Simulation summary

compound, space group, theory, result
BiPtSb, No. 198, DFT (r2SCAN), electric field gradient Vzz at Pt -4.50 ×10²¹ V/m²; quadrupole asymmetry parameter for platinum 0.00
Ra2OsO5(OH), Cm, DFT (r2SCAN), electric field gradient Vzz at Os 24.6 ×10²¹ V/m²; quadrupole asymmetry parameter for osmium 0.88; absolute value of eQV_zz/h at the osmium nucleus 512 MHz; highest Os NQR frequency 287 MHz
Sn2InAu9, No. 2, DFT (r2SCAN), electric field gradient Vzz at Sn -3.32 ×10²¹ V/m²
AuPd6Ti, No. 123, DFT (r2SCAN), electric field gradient Vzz at Au 2.91 ×10²¹ V/m²; quadrupole asymmetry parameter for gold 0.00
HgTiAs2O8, No. 12, DFT (r2SCAN), electric field gradient Vzz at Hg -53.1 ×10²¹ V/m²; quadrupole asymmetry parameter for mercury 0.21; absolute value of eQV_zz/h at the mercury nucleus 497 MHz; highest Hg NQR frequency 250 MHz
Au2AgY3, No. 123, DFT (r2SCAN), electric field gradient Vzz at Au -1.87 ×10²¹ V/m²; quadrupole asymmetry parameter for gold 0.00; absolute value of eQV_zz/h at the gold nucleus 24.8 MHz; highest Au NQR frequency 12.4 MHz
AuCuSb4, No. 14, DFT (r2SCAN), electric field gradient Vzz at Au -1.63 ×10²¹ V/m²; quadrupole asymmetry parameter for gold 0.68
PtPdHf, No. 107, DFT (r2SCAN), electric field gradient Vzz at Pt -26.4 ×10²¹ V/m²; quadrupole asymmetry parameter for platinum 0.00
CuPt2Sc, No. 47, DFT (r2SCAN), electric field gradient Vzz at Pt -14.0 ×10²¹ V/m²; quadrupole asymmetry parameter for platinum 0.97
Cu5PtPd6, No. 65, DFT (r2SCAN), electric field gradient Vzz at Pt 5.50 ×10²¹ V/m²; quadrupole asymmetry parameter for platinum 0.45
PdIrLa2As2O2, No. 115, DFT (r2SCAN), electric field gradient Vzz at Ir 2.17 ×10²¹ V/m²; quadrupole asymmetry parameter for iridium 0.00
HgCaO2, No. 166, DFT (r2SCAN), electric field gradient Vzz at Hg -78.5 ×10²¹ V/m²; quadrupole asymmetry parameter for mercury 0.00
Zn4Cu4Ir, No. 139, DFT (r2SCAN), electric field gradient Vzz at Ir 7.99 ×10²¹ V/m²; quadrupole asymmetry parameter for iridium 0.00; absolute value of eQV_zz/h at the iridium nucleus 158 MHz; highest Ir NQR frequency 78.8 MHz
KIr4O8, I4/m, DFT (r2SCAN), electric field gradient Vzz at Ir 11.1 ×10²¹ V/m²; quadrupole asymmetry parameter for iridium 0.92; absolute value of eQV_zz/h at the iridium nucleus 220 MHz; highest Ir NQR frequency 124 MHz
Zr2Nb2Au, I4/mmm, DFT (r2SCAN), electric field gradient Vzz at Au -21.5 ×10²¹ V/m²; quadrupole asymmetry parameter for gold 0.00; absolute value of eQV_zz/h at the gold nucleus 284 MHz; highest Au NQR frequency 142 MHz
O2RhF5, No. 12, r2SCAN+rVV10, electric field gradient Vzz at Rh 6.66 ×10²¹ V/m²; quadrupole asymmetry parameter for rhodium 0.60; electric field gradient Vzz at O -10.7 ×10²¹ V/m²; quadrupole asymmetry parameter for oxygen 0.93; absolute value of eQV_zz/h at the oxygen nucleus 6.65 MHz; highest O NQR frequency 1.78 MHz
In3PtCa, No. 62, DFT (r2SCAN), electric field gradient Vzz at Pt 3.12 ×10²¹ V/m²; quadrupole asymmetry parameter for platinum 0.15
Al4PtLaGe2, No. 166, DFT (r2SCAN), electric field gradient Vzz at Pt -4.12 ×10²¹ V/m²; quadrupole asymmetry parameter for platinum 0.00
HgAgKBr5, No. 15, r2SCAN+rVV10, electric field gradient Vzz at Hg 21.8 ×10²¹ V/m²; quadrupole asymmetry parameter for mercury 0.20; absolute value of eQV_zz/h at the mercury nucleus 204 MHz; highest Hg NQR frequency 103 MHz
Nb2PdAu, P4/mmm, DFT (r2SCAN), electric field gradient Vzz at Au -11.0 ×10²¹ V/m²; quadrupole asymmetry parameter for gold 0.00; absolute value of eQV_zz/h at the gold nucleus 146 MHz; highest Au NQR frequency 72.8 MHz
In2AuNa3, No. 227, DFT (r2SCAN), electric field gradient Vzz at Au -18.5 ×10²¹ V/m²; quadrupole asymmetry parameter for gold 0.00
IrGaSrO5, No. 15, DFT (r2SCAN), electric field gradient Vzz at Ir 35.4 ×10²¹ V/m²; quadrupole asymmetry parameter for iridium 0.68; absolute value of eQV_zz/h at the iridium nucleus 698 MHz; highest Ir NQR frequency 375 MHz
PtHgNa2I6, No. 1, r2SCAN+rVV10, electric field gradient Vzz at Hg -44.7 ×10²¹ V/m²; quadrupole asymmetry parameter for mercury 0.15; absolute value of eQV_zz/h at the mercury nucleus 418 MHz; highest Hg NQR frequency 210 MHz
Bi8AuPt3, No. 148, r2SCAN+rVV10, electric field gradient Vzz at Pt -2.74 ×10²¹ V/m²; quadrupole asymmetry parameter for platinum 0.62; electric field gradient Vzz at Au 0.79 ×10²¹ V/m²; quadrupole asymmetry parameter for gold 0.00; absolute value of eQV_zz/h at the gold nucleus 10.5 MHz; highest Au NQR frequency 5.23 MHz